Computed values

Q: What does LAK on r2SCAN geometries give for an In atom (bonded to 6 O at 2.12 to 2.52 Å) in amorphous indium gallium zinc oxide with an atomic ratio of In:Ga:Zn = 5:1:6 (non-defective cell, melt-quench realization 1) (remark: such values missed their lab check, which had only other elements; a learned potential made the glass)?
A: The ¹¹⁵In C_Q is -203 MHz.